Simulation summary

Task: estimate the PBEsol result for Zr6FeSn2 in P-62m (remark: doubtful: the average over energy may be far from the value at the Fermi level itself, and can even change the other way).
Answer: density of states within about 0.4 eV of the Fermi level 1.036 states/eV per atom

Q: What does HSE06 give for Au4Ag2Cd2Sn in C2/m (remark: doubtful: the cell and its end members may not have kept one structure)?
A: The energy of mixing from Au4Ag2Cd3 and Au4Ag2Sn3 in the C2/m structure is 10.80 meV/atom.

Q: What does r2SCAN+SOC give for the In3NAsSb (010) surface in Cm (8.2 Å thin film)?
A: The computed band gap is 0.9 eV.

Q: What does r2SCAN+D3(BJ) give for As substituting for N in ZnAlNO in Pca21 (1 in 8) (remark: doubtful: it includes the strain energy of another functional's geometry)?
A: The substitution energy is 4.0 eV.

Task: estimate the BEEF-vdW result for the neutral hydrogen interstitial (H_i) in NiAuTe4 in P2/m (24-atom cell, chemical potentials of the pure elements) (remark: doubtful: it includes the strain energy of another functional's geometry).
Answer: defect formation energy 0.8 eV

Task: estimate the PBEsol result for the (110) surface of PdNi2Zn3 in P4/mmm (5.9 Å film).
Answer: computed band gap 0.0 eV

Q: What does PBEsol give for a phosphorus-on-oxygen substitution (P_O) (site 2 of 2) in m-LaNbO4 (1 in every 16 substituted)?
A: The net spin moment of the cell is 1 μB and the largest spin moment on one atom is 0.365 μB.

Q: What does AM05 give for the Ni5In (100) surface in Cmmm (7.3 Å thin film) (remark: doubtful: it includes the strain energy of another functional's geometry)?
A: The surface energy is 2.3 J/m².